r2SCAN gives interstitial H in Nb2N (P-31m) (another low site, H next to 6 Nb and 2 N, 2.17 Å from the nearest ideal Nb site) a QTAIM atomic charge q(H) of -0.63 e and a H Bader volume of 4.6 Å^3.
r2SCAN predicts that an O vacancy holding one H in amorphous In-Ga-Zn oxide (In:Ga:Zn = 1:1:2) (charge 0, with H bonded to Zn at 1.63 Å, Ga at 1.77 Å, and 2.38 Å from the nearest O) (remark: a learned potential made the glass) has a QTAIM charge of H of -0.42 e.
r2SCAN predicts that brittle cleavage on a (01-12) plane containing an interstitial hydrogen layer in aluminum oxide (#167) (corundum-type structure, 8.2 H per nm² or 2 per primitive cell of the plane, neutral cell, cut between atomic planes 1.35 Å apart, with O outermost on both sides, with H on the relaxed surface after cleaving) has a Bader charge on H (lower of 2 distinct values) of -0.03 e, a H QTAIM charge (higher of 2 unique values) of 0.03 e, a shortest H-H interatomic distance of 0.756 Å, a H height above the topmost host atom (lower of 2 distinct values) of 1.38 Å and a height h_H relative to the uppermost host atom (maximum of 2 different values) of 1.69 Å.
r2SCAN gives H_O in low-density a-InGaZnO₄ (5.53 g/cm³) (charge 0, H coordinated by Zn at 1.61 Å and In at 2.13 Å, nearest-neighbour O of H at 2.50 Å) (remark: a learned potential made the glass) a QTAIM charge of H of -0.45 e.
r2SCAN gives V_O containing one H in amorphous In_1Ga_3Zn_6O_x (Zn–H–Zn bridge in charge state 0, bonds of 1.70 and 1.71 Å, min. H···O separation 2.73 Å) (remark: a learned potential made the glass) a QTAIM charge of H of -0.45 e.
r2SCAN predicts that interstitial H in amorphous In-Zn oxide (In:Zn = 1:5) (charge 0, with H bonded to Zn at 1.64 Å, Zn at 1.78 Å, and 2.18 Å from the nearest O) (remark: a learned potential made the glass) has a QTAIM charge of H of -0.21 e.
r2SCAN predicts that an O vacancy holding one H in amorphous Ga-Zn oxide (Ga:Zn = 2:1) (charge 0, with H bonded to Ga at 1.60 Å, and 2.69 Å from the nearest O) (remark: a learned potential made the glass) has a QTAIM charge of H of -0.42 e.
r2SCAN predicts that Hᵢ in nickel monoaluminide (#221) (most favorable position, H 2-fold coordinated by Ni) has a QTAIM atomic charge q(H) of -0.62 e and a H Bader volume of 4.4 Å^3.
r2SCAN predicts that an excess hydrogen atom in a-Pd₈₀Si₂₀ (one structural model, bottleneck (highest saddle) of the easiest percolating pathway, distances to Pd: 1.70, 1.71, 1.81 Å) (remark: a learned potential made the glass) has a Bader charge QB of hydrogen of -0.10 e, an approximate V̄_H per atom of 4.8 Å^3 and a maximum host-atom displacement (Pd atom) of 0.16 Å.
r2SCAN gives Hᵢ in copper dialuminide (#140) (additional low-lying site, H in 2-fold Al coordination, offset by 1.40 Å from the nearest unrelaxed Al position) a QTAIM atomic charge q(H) of -0.92 e and a H Bader volume of 7.6 Å^3.
r2SCAN gives a-Ga-Zn-O (Ga:Zn = 1:2) containing an H_i defect (Zn–H–Zn bridge in charge state 0, bonds of 1.85 and 1.86 Å, min. H···O separation 2.37 Å) (remark: a learned potential made the glass) a QTAIM charge of H of -0.13 e.
r2SCAN gives V_O containing one H in amorphous In_2Ga_1Zn_3O_x (charge 0, H coordinated by Zn at 1.69 Å and In at 2.10 Å, nearest-neighbour O of H at 2.75 Å) (remark: a learned potential made the glass) a QTAIM charge of H of -0.45 e.